[PBEsol+DMFT] Co2Sb3 (R-3c): largest paramagnetic-state d-shell local moment at long times = 0.133 Bohr magnetons, highest instantaneous on-site magnetic moment of the d electrons = 1.349 Bohr magnetons, quasiparticle mass renormalisation = 1.272
[TM] Au₁₄AgAl (No. 123), neutral antisite Ag on the Au sublattice (Ag_{Au}) (site 4 of 5), relative to the pure elements, supercell of 32 atoms (remark: doubtful: it includes the strain energy of another functional's geometry): energy of formation = -0.03 eV
[WC] Sc₆RuTe₂ (No. 189): density of states within about 0.4 eV of the Fermi energy = 0.996 states/eV per atom
[r²SCAN] tetragonal strontium hafnate (No. 140), W on the Hf site (W_{Hf}), 1/6 substitution: unit-cell edge length a = 5.717 angstrom, cell length c = 8.277 angstrom, doped-site bond distance d_avg, averaged over the 6 nearest neighbours = 2.024 angstrom, relative change in volume per atom = -1.115 %
[r²SCAN+rVV10] MnAl₅ (No. 189), neutral Mn monovacancy (V_{Mn}), 36-site supercell (remark: doubtful: the moment doesn't fit the electron count, so bands are partly filled on this k-mesh): theoretical HOMO-LUMO gap = 0.000 eV
[HSEsol] EuRh₂Ge₂ (100) surface (No. 139), slab thickness = 6.2 Å: theoretical VBM–CBM gap = 0.00 eV
[PET-OMat-S (machine-learned potential)] ZnInGaSe₃Te (No. 1), neutral Se interstitial (Seᵢ), relative to the pure elements, supercell of 35 atoms: energy of formation = 1.19 eV
[HSE] Cs₂As₂P (No. 69): formation energy = -0.49 eV/atom
[HSE] Na2In2SiS6 (Cc), Al substituting for Si, 1 in 4: unit-cell edge length a = 12.15 angstrom, b-axis length = 7.983 angstrom, cell length c = 12.37 angstrom, doped-site bond distance d_avg, averaged over the 4 nearest neighbours = 2.234 angstrom, relative change in volume per atom = 0.241 %
[HSE12] CuHfNS (112̄0) surface (No. 166), slab thickness = 3.6 Å: theoretical minimum vertical band gap = 2.224 eV
[r²SCAN] VPt₂S₄Te₂ (No. 12): maximum local spin moment = 1.541 Bohr magnetons
[HSE] lithium trivanadate (No. 11), neutral O monovacancy (v_{O}) (site 5 of 8), 48-site supercell (remark: doubtful: the moment doesn't fit the electron count, so bands are partly filled on this k-mesh): theoretical largest eigenvalue gap in the neighborhood of the Fermi level = 1.862 eV, theoretical HOMO-LUMO gap = 0.000 eV, net spin magnetic moment per cell = 1 Bohr magnetons, maximum local spin moment = 0.552 Bohr magnetons